DFT results

Ta₄N₅ [I4/m], F interstitial defect, most favorable position, F surrounded by 6 N and 3 Ta atoms by DFT-r2SCAN → closest F-N contact 2.16 Å, closest F-Ta contact 2.19 Å, separation of the fluorine atom from the closest ideal F-neighboring nitrogen lattice site 1.64 Å